First-principles data

Sc4S4TeSe (C2/m)
functional: rev-vdW-DF2
volume per atom: 23.4 A^3/atom

sodium indate (R-3m, #166), -2.4% uniaxial strain parallel to [1-100]
functional: MS-B86bl
volume per atom: 12.7 A^3/atom

CaPdGa (P2<sub>1</sub>/c, #14), under biaxial strain of +2% in the (100) plane
functional: r²SCAN
volume per atom: 21.1 A^3/atom

trigonal VMoSSe3 (P3m1, trigonal)
functional: r2SCAN+rVV10
volume per atom: 19.6 A^3/atom

NpH3 (P-3m1), +3.6% biaxial strain in the (0001) plane
functional: LDA
volume per atom: 9.5 A^3/atom

PtMoO<sub>4</sub> (P2/c, #13)
functional: r²SCAN
volume per atom: 11.2 A^3/atom

V<sub>2</sub>Mn<sub>3</sub>CoPb<sub>2</sub> (R3m, #160)
functional: HSE
volume per atom: 13.6 A^3/atom

BiNS<sub>2</sub>F<sub>6</sub> (Cmmm, #65)
functional: rev-vdW-DF2
volume per atom: 17.6 A^3/atom